* orthorhombic B1 Co1 Fe1 (No. 46): MACE-MPA-0 (machine-learned potential) bulk modulus 240 GPa
* ilmenite-type ZnGeO3 (R-3): r²SCAN+D3(BJ) calculated band gap 3.27 eV
* Sr2PtNiO6 (R-3), neutral Pt-on-Ni antisite, 40-atom cell: r2SCAN meta-GGA calculated gap between filled and empty levels 0.056 eV
* triclinic As1 Pd3 (No. 1), neutral arsenic-on-palladium antisite (14-fold site), 32 atoms/cell: r2SCAN meta-GGA mean outward shift of the defect site's first shell of neighbours 0.030 Å, largest shift of a host atom 0.300 Å
* orthorhombic hafnium germanate (HfGeO4) (No. 18), neutral germanium-on-hafnium antisite, 24 atoms/cell: M08-HX calculated widest gap near the Fermi level 8.167 eV, calculated gap between filled and empty levels 8.167 eV
* tetragonal Al1 Pd8 (No. 139): MACE-MPA-0 (machine-learned potential) volume 15.2 Å³/atom
* tetragonal Pd7 Ti1 (No. 139): PET-OMAD-S (machine-learned potential) (remark: without LO-TO splitting) highest zone-center phonon 235 cm-1
* tetragonal Au5 La4 Y1 (No. 123): DFT (PBEsol) bulk modulus 79 GPa